First-principles data

[r2SCAN+rVV10] bare GaN(10-10), O atom (bonded to N and Ga of the surface) of adsorbed atomic O, coverage 1.01 per nm²: adsorbate–substrate bond distance d(O–N) = 1.52 Å, adsorbate–substrate bond distance d(O–Ga) = 1.83 Å, z coordinate relative to the highest non-hydrogen atom of the slab without adsorbate = 1.2 Å